Simulation summary

decomposition Mo((CH$_3$)$_3$CN)2(N(CH$_3$)$_2$)2(a) → Mo((CH$_3$)$_3$CN)(N(CH$_3$)$_2$)2(a) + (CH$_3$)$_3$CN(a) on pre-covered Mo(110), 4.6 CO nm⁻², A = 1.75 nm² by r2SCAN+rVV10//rev-vdW-DF2 (remark: the same calculation in rev-vdW-DF2 missed its lab check on clean surfaces' barriers) -> activation energy (E$_a$) relative to the adsorbed reactant state 0.64 eV, E$_{TS}$(covered) − E$_{TS}$(clean), both relative to the gas phase 0.35 eV
dissociation of adsorbed Ir(hfac)(CO)$_2$ into adsorbed Ir(hfac)(CO) and adsorbed CO on Ir(211) carrying 5.5 preadsorbed H atoms per nm², 1.82 nm² cell, hfac: hexafluoroacetylacetonate by RPBE//rev-vdW-DF2 -> activation energy (E$_a$) relative to the adsorbed reactant state 0.02 eV, transition-state level on the energy profile, with the gas-phase reactant as zero -0.18 eV, E$_{TS}$(covered) − E$_{TS}$(clean), both relative to the gas phase 1.46 eV
reaction CH3OH* → CH3* + OH* on Rh(111) precovered with 2.5 Me-amd per nm², 1.57 nm² cell, Me-amd: N,N'-dimethylacetamidinate by RPBE//rev-vdW-DF2 (remark: the barrier may be too high, as the path starts above the reactants' lowest state) -> activation energy (E$_a$) relative to the adsorbed reactant state 2.34 eV, reverse reaction barrier with respect to separately adsorbed products 1.85 eV, transition-state level on the energy profile, with the gas-phase reactant as zero 2.30 eV